At the PBE level, CaW7Ir2 [P4/mmm, #123] shows a computed band gap of 0.00 eV.
At the r2SCAN level, CsVO3 (cesium metavanadate) [Imma, #74] shows a computed band gap of 3.28 eV. As measured, CsVO3 (Pbcm) has an optical gap of 3.4 eV (approximate absorption edge).
According to r2SCAN+rVV10, Cs3Ag2Cl5 [P-4m2] has a volume of 30.7 Å³ per atom.
According to r2SCAN, BaMnZnP2 [P42/mmc] has a density of 4.98 g/cm³, an energy above competing phases of 16 meV/atom and a cohesive energy of 3.63 eV/atom.
At the r2SCAN level, LaMnRuO6 [P4/nmm, #129] shows a volume of 12.2 Å³ per atom.
According to r2SCAN, BaCuO2 (barium cuprate) [Cmcm, #63] has a largest atomic moment of 0.57 μB, a magnetisation of 0.00 T and a lead of parallel spins over the best other order of -6 meV per magnetic atom.
According to r2SCAN, TaVCo2As2 [Pmn2_1, #31] has a formation energy of -0.39 eV per atom.
According to r2SCAN, TiNb2Au [Ama2] has a computed band gap of 0.00 eV.
According to HSE06, Zr3Pt3Sb4 [I-43d, #220] has a computed least direct gap of 1.38 eV.
According to r2SCAN+rVV10, Mn2OsO3(OH)3 [P6_3cm, #185] (remark: the magnetic order is undecided) has a net magnetic moment of 0.58 μB per atom.
According to r2SCAN+U, CoB2O4 [P21/c] has a formation energy of -2.23 eV per atom.
At the PBEsol, fully quasi-harmonic level, K3W4O12 [P4/mmm, #123] shows a mean linear thermal expansion at 300 K in the full quasi-harmonic approximation by PBEsol of 4.8 10⁻⁶/K.
At the r2SCAN+rVV10 level, BiBeCl5 [C2/m, #12] shows a computed least direct gap of 2.87 eV.
At the HSE06 level, NaFe4S4 [Cmmm, #65] shows a computed least direct gap of 0.83 eV.
According to r2SCAN+D4, (P4S3)(NH3) [P2_1/m, #11] has a density of 1.91 g/cm³ and an energy above competing phases of 29 meV/atom.
At the HSE06 level, Li2ThF6 [P321, #150] shows a computed band gap of 9.30 eV.
At the r2SCAN+U level, RaNd2FeO5 [I4/mcm, #140] shows a formation energy of -3.01 eV per atom.
At the r2SCAN level, Fe2(BO3)(CO3) [R32] shows a largest atomic moment of 3.66 μB and a magnetisation of 0.00 T.
At the r2SCAN+rVV10 level, CsCdBr3 (cesium cadmium bromide) [Imma, #74] shows a mass that the first step gives off as Br of 32.9 %.
At the r2SCAN+rVV10 level, CsPb2Br5 [P2_1/c, #14] shows a volume of 33.1 Å³ per atom.
According to DD-r2SCANH with spin-orbit coupling, La2LuCl9 [P6_3, #173] has a computed band gap of 7.99 eV.
At the PBE level, La2PdTe3 [P3m1] shows a net magnetic moment of 0.00 μB per atom.
According to HSE06, RbPbI3 (rubidium lead iodide) [Pnma, #62] has a computed least direct gap of 3.24 eV.
At the r2SCAN level, LuB3O6 [P21] shows a density of 6.09 g/cm³ and a cohesive energy of 6.89 eV/atom.